Computed values

CrSeI [P21/m], Sb substituting for Se, 1 in 8 by DD-r²SCANH (remark: doubtful) => calculated maximum bandgap in the neighbourhood of the Fermi energy 0.601 eV, calculated highest occupied to lowest unoccupied eigenvalue gap 0.601 eV, net spin magnetisation per cell 23 μ_B, max. atomic spin moment ms 3.320 μ_B